DFT results

We ran PET-MAD-S 1.6 (machine-learned potential) on monoclinic Y3GaSc6N10 (Pm) and found that its volume per atom is 12 A^3/atom. When a sheet of BN (P-6m2) (3 layers) is calculated with SCAN, the electron affinity χ is 1.1 eV. In experiments on BN (cubic, F-43m), the electron affinity is -0.3 eV. When manganese substituting for tungsten in orthorhombic ThWB4 (Cmmm) (1/4 substitution) is calculated with r2SCAN+rVV10, the DOS within ~0.4 eV of EF is 0.261 states/eV per atom, the spin polarization P close to the Fermi level is 24.17 %, the net μ_spin per cell is 3.146 μB and the max. atomic spin moment ms is 3.140 μB. We ran MS2 on neutral manganese on the indium site in cubic MnIn2O4 (Fd-3m) (28 atoms per supercell, pure elements as reference) (remark: doubtful: it includes the strain energy of another functional's geometry) and found that its E_form is -0.3 eV. When monoclinic Ga8P7Sb (Cm) is calculated with SevenNet-0 (machine-learned potential), the volume per atom is 22 A^3/atom. We ran DFT-r2SCAN on Ta3WC4 (Pm-3m) and found that its volume per atom is 11 A^3/atom. When the (1 1 0) facet of tetragonal MgSnS2 (P4/mmm) (5.6 Å slab) is calculated with PET-OMAD-S (machine-learned potential), the surface energy γ is 0.2 J/m^2. We ran DFT-PBE on the (11-20) facet of trigonal B4N2PAs (P3m1) (7.4 Å slab) (remark: doubtful: the cells may differ in a second way, such as a distortion that only some of them made, so their differences needn't come from the stated change) and found that its electron affinity χ is 4.0 eV. When Nb2CSb MAX phase is calculated with PET-OMAD-S (machine-learned potential), the volume per atom is 16 A^3/atom. When Ge substituting for As (next to 1 Al and 3 Ga) in Ga2AlAs3 (Cm) (under -1% of biaxial strain in the (001) plane, 1 in 15) is calculated with DFT-PBEsol, the substitutional energy is 1.3 eV. We ran PET-MAD-S 1.6 (machine-learned potential) on the (11-20) facet of rhombohedral MgPb (R-3m) (8.9 Å slab) and found that its surface energy γ is 0.5 J/m^2. When triclinic Sn2SiGeO8 (P1) is calculated with MACE-MPA-0 (machine-learned potential), the volume per atom is 19 A^3/atom. We ran PW91 on monoclinic HfZrTi2O8 (P2) (remark: doubtful: it includes the strain energy of another functional's geometry) and found that its ΔH_mix relative to ZrTiO4 (Pnc2) and HfTiO4 (Pnc2) is 0.406 meV/atom. We ran rev-vdW-DF2 on the (11-20) facet of trigonal MoSi3C4 (P3m1) (7.7 Å slab) and found that its calculated VBM–CBM gap is 0.0 eV. When a neutral molybdenum vacancy defect (site 2 of 2) in hexagonal molybdenum mononitride (P63/mmc) (cell size N_atoms = 32) is calculated with DFT-PBE, the average nearest-neighbor outward relaxation at the defect site is 0.007 Å and the largest atomic shift in the host crystal is 0.093 Å. When an ultrathin sheet of In2Sb6Se6Te5S is calculated with DFT-PBEsol, the mean NN distance is 2.805 Å, the out-of-plane distance between the outermost atoms is 7.311 Å, the a is 8.159 Å, the lattice parameter b is 14.12 Å, the mean nearest-neighbour (NN) distance of tellurium for a coordination number of 3 is 3.055 Å and the mean nearest-neighbour (NN) distance of sulfur for a coordination number of 3 is 2.649 Å. When the (1 1 0) facet of tetragonal HfZrC2 (P4/mmm) (4.7 Å slab) is calculated with DFT (LDA) (remark: doubtful: it includes the strain energy of another functional's geometry), the surface energy γ is 2.2 J/m^2. When an ultrathin sheet of Hf2Sn2Te3SSe4 is calculated with DFT-PBEsol (remark: doubtful: it includes the strain energy of another functional's geometry), the mixing energy relative to isostructural HfSnS2Se2 and HfSnTe2Se2 sheets is 2.867 meV/atom. When cubic Ag8SO3 (F-43m) is calculated with SevenNet-l3i5+D3(BJ) (machine-learned potential), the ΔHf is 0.1 eV atom⁻¹. We ran DFT-PBEsol on tetragonal Ba2ZrSnO6 (P4/mmm) and found that its bulk elastic modulus is 159 GPa. When triclinic Al5SbP3As (P1) is calculated with HSE06@PBE, the calculated VBM–CBM gap is 2.0 eV. When carbon substituting for nitrogen in rhombohedral dicalcium nitride (R-3m) (x_C = 25%) is calculated with DFT-r2SCAN, the a is 3.676 Å, the c lattice constant is 19.49 Å, the mean distance between the dopant and its 6 nearest neighbours is 2.482 Å and the atomic volume change ΔΩ/Ω0 is 5.163 %. When cadmium substituting for cobalt in orthorhombic cobalt ditelluride (Pnnm) (1/8 substitution) is calculated with DFT-PBEsol, the substitutional energy is 1.2 eV. When the (110) surface of Li2AuGa (F-43m) (10.9 Å film) is calculated with WC, the DOS within ~0.2 eV of EF is 0.355 states/eV per atom.